Computed values

Calculations on the etch step F2(g) → F (on 1 O) + F (on 1 Ti) (F2 breaking its F-F bond) on clean (101) surface of TiO2 (anatase, I4_1/amd) (periodic slab with a lateral area of 1.16 nm²) with HSE06-D3(BJ)//r2SCAN+rVV10 (remark: not checked against measurements) yield a ΔE‡ relative to the adsorbed reactants of 0.10 eV, a relative TS energy (separated reactants = 0) of 0.01 eV, an E_a (reverse) of 1.94 eV and an E_a,overall (largest value of later-state energy minus earlier-state energy) of 0.10 eV.
Calculations on the reaction O-H* + MgCp2 → O-Mg(C5H5)* + CpH (first ligand exchange) on hydroxylated wurtzite ZnO (10-10) with terminal OH, bridging OH and H2O densities of 3.0, 3.0 and 3.0 nm⁻² respectively (1.34 nm² slab cell) with HSE06-D3(BJ)//r2SCAN+rVV10 (remark: r2SCAN+rVV10 missed its lab check on barriers; a higher saddle may lie on the way; other bonds change too) yield a forward reaction barrier from the adsorbed state of 0.53 eV, a saddle-point energy relative to the separated reactants of -0.89 eV, a ΔE‡_rev (adsorbed products) of 0.84 eV and an overall barrier height, largest energy difference between any state and a later, higher one, counting desorption of 0.64 eV.